DFT results

Crystal  System  Theory  F–Al interatomic distance (2 closest Al neighbours) [Å]  Force constant k of the F–Al stretch (2 nearest Al atoms) [eV/Å²]  3rd to 4th shortest F–Al interatomic distance [Å]  F–Al stretching force constant for the 3rd to 4th nearest Al atoms [eV/Å²]  d(F–As) to the closest As atom [Å]  Spring constant for stretching between fluorine and the closest arsenic atom [eV/Å²]
aluminum arsenide  F_i defect, net charge -1 e  r2SCAN meta-GGA  1.96  1.3  2.62  -1.0  2.78  3.4